1. surface-bound MoCl4 on silicon-terminated Mo3Si(110): rev-vdW-DF2 zero-point energy change on adsorption 0.03 eV, net Bader charge on the adsorbate -1.38 e, work function change on adsorption (one adsorbate per 1.35 nm²) 0.32 eV, highest harmonic wavenumber of the adsorbate 288 cm-1